tetragonal (P42/nmc) HfO2 (clamped to the polar phase's (111) plane at -1% biaxial strain, in its own lowest orientation) was studied in r2SCAN+rVV10, where its volume per cation equals 32.79 Å^3 and its in-plane film stress, averaged over the two in-plane directions (tensile > 0) equals -2.0 GPa.
Within HSE06, a Rh-for-Si substitution in beta-silicon nitride in P6₃/m, No. 176 (total magnetization (μB): 0 for q = +1, 1 for q = 0) is found to have a (+1/0) charge transition level above the VBM of 1.10 eV and a donor ionization energy (+1/0) of 4.67 eV.